Computed values

Sb4Te(100) surface (space group C2/m)
functional: r2SCAN+D4
work function: 4.61 eV

RuN6C2 (space group Fmm2)
functional: DFT-r2SCAN
formation energy: 0.08 eV/atom

Sc2Zr2Ge3Se (space group Cmcm)
functional: DFT-r2SCAN
formation energy: -1.12 eV/atom

Pd2Sr3B2ON2 (space group I4/mmm)
functional: r2SCAN+rVV10
formation energy: -1.41 eV/atom

Ta2TiN2 (space group R-3m)
functional: DFT-r2SCAN
net magnetic moment: 0.00 μB/atom

PdK2As2(100) surface (space group Cmcm)
functional: r2SCAN+rVV10
ionization energy: 2.47 eV

ZnHfAs2 (space group I-42d)
functional: DFT-HSE06
volume: 25.6 Å³/atom

NiNdGe3(110) surface (space group I4mm), treated as non-magnetic
functional: DFT-r2SCAN
surface energy: 1.01 J/m2

Ir18Ti17Si (space group P4/mmm)
functional: DFT-r2SCAN
volume: 14.7 Å³/atom

tetragonal TiSrO3
functional: the study of doping limits (r2SCAN, against HSE06's band edges)
p-type doping limit above the valence-band top: 1.11 eV
n-type doping limit below the conduction-band bottom: -1.24 eV

Ti4Al2C3 (space group P-3m1), (0001) surface
functional: DFT-r2SCAN
surface energy: 1.03 J/m2

Ti5Ge3 (space group P6_3/mcm)
functional: DFT-r2SCAN
shear modulus: 89 GPa
Young's modulus: 220 GPa

Sc3PtIn2 (space group P-3m1)
functional: DFT-r2SCAN
density: 7.50 g/cm³
energy above competing phases: 126 meV/atom
cohesive energy: 4.48 eV/atom
states at Fermi level: 0.55 per eV per atom

Ti3Pr2O9 (space group C2)
functional: r2SCAN (on a learned potential's structures, which DFT didn't relax again where its forces were small, with any size correction from that potential's own relaxations)
remark: here with no correction for the supercell's size
migration barrier for interstitial Cu along the easiest path: 0.39 eV

Ba2Nb4O7 (space group P4/mmm)
functional: DFT-r2SCAN
bulk modulus: 163 GPa

ZrPtGe (space group P-6m2), (11-22) surface
functional: DFT-r2SCAN
surface energy: 1.05 J/m2